Simulation summary

Within r²SCAN, an O atom (of a hydroxyl; neighbours Zn at 2.08 Å (which has 4 O), In at 2.22 Å (6 O), Zn at 2.26 Å (5 O); H at 0.969 Å; 0.97 Å from the defect) at interstitial H (charge -1; as a hydroxyl; nearest metals Zn at 2.4 Å, Zn at 2.5 Å, In at 2.6 Å, Zn at 3.0 Å and Ga at 3.4 Å) in amorphous InGaZnO4 (remark: such values missed their lab check; a learned potential made the glass; metals trap two of the electrons, and in HSE06 such forms are almost never as stable as charge +1) is found to have a ¹⁷O NMR quadrupolar coupling parameter C_Q of -6.64 MHz and an asymmetry parameter η of the electric field gradient tensor of 0.56.